DFT results

We ran HSE06 on the vacancy-H pair (V_{Ga}–H_{i}) in CuAu-I ordered In0.5Ga0.5As (P-4m2) (ordered alloy, lowest-energy configuration for each charge state) (remark: not checked against measurements) and found that its lowest principal value of the elastic dipole (positive if it expands the crystal) (charge -1, Fermi level at the valence band top) is -3.6 eV, its middle principal value of the elastic dipole (positive if it expands the crystal) (charge -1, Fermi level at the valence band top) is -0.5 eV and its highest principal value of the elastic dipole (positive if it expands the crystal) (charge -1, Fermi level at the valence band top) is -0.1 eV.

When the Si-vacancy pair (Si_{Ga}–V_{Ga}) in beta-gallium oxide (most stable configuration on the diffusion path) is calculated with HSE06 (remark: depends on the cell's size; a rival form or path lies close; not checked against measurements), the lowest principal value of the elastic dipole (positive if it expands the crystal) (charge -2, Fermi level at the valence band top) is -21.4 eV, the middle principal value of the elastic dipole (positive if it expands the crystal) (charge -2, Fermi level at the valence band top) is -0.1 eV and the highest principal value of the elastic dipole (positive if it expands the crystal) (charge -2, Fermi level at the valence band top) is 2.9 eV.

When a vacancy of C next to a vacancy of C in C (Fd-3m) (in its lowest form at each charge) is calculated with HSE06 (remark: the spin is unsure), the lowest principal value of the elastic dipole (positive if it expands the crystal) (charge -1, Fermi level at the valence band top) is -6.0 eV, the middle principal value of the elastic dipole (positive if it expands the crystal) (charge -1, Fermi level at the valence band top) is -0.9 eV and the highest principal value of the elastic dipole (positive if it expands the crystal) (charge -1, Fermi level at the valence band top) is 4.9 eV.

We ran r2SCAN on Cu substituting for Ga in gallium arsenide (ground-state configuration in each charge state) and found that its lowest principal value of the elastic dipole (positive if it expands the crystal) (charge 0) is -4.7 eV, its middle principal value of the elastic dipole (positive if it expands the crystal) (charge 0) is -3.9 eV and its highest principal value of the elastic dipole (positive if it expands the crystal) (charge 0) is 1.3 eV.

When B on Mg's site next to N on O's site in MgO (Fm-3m) (in its lowest form at each charge) is calculated with r2SCAN (remark: not checked against measurements), the lowest principal value of the elastic dipole (positive if it expands the crystal) (charge -2, Fermi level at the valence band top) is 10.2 eV, the middle principal value of the elastic dipole (positive if it expands the crystal) (charge -2, Fermi level at the valence band top) is 19.2 eV and the highest principal value of the elastic dipole (positive if it expands the crystal) (charge -2, Fermi level at the valence band top) is 19.2 eV.

When the F-N pair (F_{O}–N_{O}) in bixbyite indium oxide (ground-state configuration in each charge state) is calculated with DD-r2SCAN (remark: the supercell may bias an open shell's anisotropy; not checked against measurements), the lowest principal value of the elastic dipole (positive if it expands the crystal) (charge +1, Fermi level at the valence band top) is 3.6 eV, the middle principal value of the elastic dipole (positive if it expands the crystal) (charge +1, Fermi level at the valence band top) is 4.2 eV and the highest principal value of the elastic dipole (positive if it expands the crystal) (charge +1, Fermi level at the valence band top) is 8.2 eV.

We ran r2SCAN on As in an interstitial position in gallium phosphide (most stable configuration on the diffusion path) (remark: a rival form or path lies close; not checked against measurements) and found that its lowest principal value of the elastic dipole (positive if it expands the crystal) (charge -1, Fermi level at the valence band top) is 10.7 eV, its middle principal value of the elastic dipole (positive if it expands the crystal) (charge -1, Fermi level at the valence band top) is 13.7 eV and its highest principal value of the elastic dipole (positive if it expands the crystal) (charge -1, Fermi level at the valence band top) is 21.0 eV.

We ran r2SCAN on S on Si's site in 4H-SiC (P63mc) (in its lowest form at each charge) (remark: not checked against measurements) and found that its lowest principal value of the elastic dipole (positive if it expands the crystal) (charge 0) is -2.3 eV, its middle principal value of the elastic dipole (positive if it expands the crystal) (charge 0) is 1.4 eV and its highest principal value of the elastic dipole (positive if it expands the crystal) (charge 0) is 18.0 eV.

When Se substituting for O in alpha-quartz silica (ground-state configuration in each charge state) is calculated with r2SCAN (remark: the supercell may bias an open shell's anisotropy; not checked against measurements), the lowest principal value of the elastic dipole (positive if it expands the crystal) (charge +1, Fermi level at the valence band top) is 1.3 eV, the middle principal value of the elastic dipole (positive if it expands the crystal) (charge +1, Fermi level at the valence band top) is 3.1 eV and the highest principal value of the elastic dipole (positive if it expands the crystal) (charge +1, Fermi level at the valence band top) is 10.1 eV.

We ran r2SCAN on P substituting for Hf in monoclinic hafnium oxide (ground-state configuration in each charge state) (remark: not checked against measurements) and found that its lowest principal value of the elastic dipole (positive if it expands the crystal) (charge -1, Fermi level at the valence band top) is 0.7 eV, its middle principal value of the elastic dipole (positive if it expands the crystal) (charge -1, Fermi level at the valence band top) is 7.1 eV and its highest principal value of the elastic dipole (positive if it expands the crystal) (charge -1, Fermi level at the valence band top) is 12.7 eV.

When interstitial O in α-Al2O3 (R-3c) (in its lowest form at each charge) is calculated with HSE06 (remark: the supercell may bias an open shell's anisotropy; not checked against measurements), the lowest principal value of the elastic dipole (positive if it expands the crystal) (charge +1, Fermi level at the valence band top) is 9.0 eV, the middle principal value of the elastic dipole (positive if it expands the crystal) (charge +1, Fermi level at the valence band top) is 11.8 eV and the highest principal value of the elastic dipole (positive if it expands the crystal) (charge +1, Fermi level at the valence band top) is 27.0 eV.

We ran r2SCAN on F in an interstitial position in gallium nitride (ground-state configuration in each charge state) (remark: not checked against measurements) and found that its lowest principal value of the elastic dipole (positive if it expands the crystal) (charge +1, Fermi level at the valence band top) is 9.5 eV, its middle principal value of the elastic dipole (positive if it expands the crystal) (charge +1, Fermi level at the valence band top) is 11.3 eV and its highest principal value of the elastic dipole (positive if it expands the crystal) (charge +1, Fermi level at the valence band top) is 22.4 eV.

We ran HSE06 on C substituting for O in hexagonal lanthanum oxide (P-3m1) (ground-state configuration in each charge state) (remark: not checked against measurements) and found that its lowest principal value of the elastic dipole (positive if it expands the crystal) (charge -2, Fermi level at the valence band top) is 9.0 eV, its middle principal value of the elastic dipole (positive if it expands the crystal) (charge -2, Fermi level at the valence band top) is 9.8 eV and its highest principal value of the elastic dipole (positive if it expands the crystal) (charge -2, Fermi level at the valence band top) is 9.8 eV.

We ran r2SCAN on Cl substituting for O in baddeleyite (zirconia) (ground-state configuration in each charge state) (remark: not checked against measurements) and found that its lowest principal value of the elastic dipole (positive if it expands the crystal) (charge -1, Fermi level at the valence band top) is 1.9 eV, its middle principal value of the elastic dipole (positive if it expands the crystal) (charge -1, Fermi level at the valence band top) is 9.1 eV and its highest principal value of the elastic dipole (positive if it expands the crystal) (charge -1, Fermi level at the valence band top) is 21.2 eV.

We ran r2SCAN on the B-H pair (B_{Al}–H_{i}) in aluminum nitride (ground-state configuration in each charge state) (remark: not checked against measurements) and found that its lowest principal value of the elastic dipole (positive if it expands the crystal) (charge -1, Fermi level at the valence band top) is -10.4 eV, its middle principal value of the elastic dipole (positive if it expands the crystal) (charge -1, Fermi level at the valence band top) is -3.1 eV and its highest principal value of the elastic dipole (positive if it expands the crystal) (charge -1, Fermi level at the valence band top) is 8.0 eV.

When the H-O pair (H_{i}–O_{i}) in zinc blende Si0.5Ge0.5 (F-43m) (ordered alloy, lowest-energy configuration for each charge state) is calculated with DD-r2SCAN (remark: not checked against measurements), the lowest principal value of the elastic dipole (positive if it expands the crystal) (charge -1, Fermi level at the valence band top) is 1.2 eV, the middle principal value of the elastic dipole (positive if it expands the crystal) (charge -1, Fermi level at the valence band top) is 2.5 eV and the highest principal value of the elastic dipole (positive if it expands the crystal) (charge -1, Fermi level at the valence band top) is 15.1 eV.